rigid-ion Morse (force field) run on rutile tin(IV) oxide(100) surface in P4₂/mnm, no. 136, 7.1-Å-thick slab finished: surface formation energy = 2.19 J/m^2
DFT (PBEsol) run on melonite (nickel ditelluride), (101̄0) facet, 10.0-Å-thick slab finished: surface formation energy = 0.70 J/m^2
PBE+D3(BJ) run on In₂AlPAs₂(010) surface in Cm, no. 8, 4.1-Å-thick slab (remark: doubtful: it includes the strain energy of another functional's geometry) finished: surface formation energy = 0.68 J/m^2
DFT (PBE) run on Na2CdPb in F-43m, (110) surface, 10.6 Å film finished: surface formation energy = 0.32 J/m^2
SevenNet-0 (machine-learned potential) run on LaYO3 in P3m1, (11-20) surface, 3.8 Å film finished: surface formation energy = 0.87 J/m^2
DFT (PBE) run on AlBAs2 in R3m, (11-20) surface, 7.4 Å film finished: surface formation energy = 0.53 J/m^2
SCAN run on WCu5 in P6322, (10-10) surface, 11.6 Å film (remark: doubtful: it includes the strain energy of another functional's geometry) finished: surface formation energy = 2.32 J/m^2
PBE+rVV10L run on La₃Pb₇(010) surface in Cmmm, no. 65, 13.0-Å-thick slab (remark: doubtful: it includes the strain energy of another functional's geometry) finished: surface formation energy = 0.79 J/m^2
PET-OMAD-S (machine-learned potential) run on Cd₂Zn₂Se₃Te(010) surface in Cm, no. 8, 6.3-Å-thick slab finished: surface formation energy = 0.27 J/m^2
DFT (PBEsol) run on Co₂Cu₂Al(001) surface in I4/mmm, no. 139, 7.3-Å-thick slab (remark: doubtful: it includes the strain energy of another functional's geometry) finished: surface formation energy = 2.16 J/m^2
DFT (PBEsol) run on Sr₂HfTiO₆(100) surface in I4/m, no. 87, 11.2-Å-thick slab finished: surface formation energy = 1.17 J/m^2
DFT (PBEsol) run on Na₃Cl₂I(112̄0) surface in P3̄m1, no. 164, 8.5-Å-thick slab (remark: doubtful: it includes the strain energy of another functional's geometry) finished: surface formation energy = 0.25 J/m^2
DFT-LDA run on Al₂CS(112̄0) surface in R3m, no. 160, 3.5-Å-thick slab (remark: doubtful: it includes the strain energy of another functional's geometry) finished: surface formation energy = 0.89 J/m^2
SevenNet-0 (machine-learned potential) run on CdHgSTe(112̄0) surface in R3m, no. 160, 6.6-Å-thick slab finished: surface formation energy = 0.13 J/m^2
DFT (PBE) run on GaAlN₂(112̄0) surface in P3m1, no. 156, 9.5-Å-thick slab finished: surface formation energy = 1.90 J/m^2
MACE-MPA-0 (machine-learned potential) run on CoB in Pnma, (001) surface, 7.8 Å film finished: surface formation energy = 2.58 J/m^2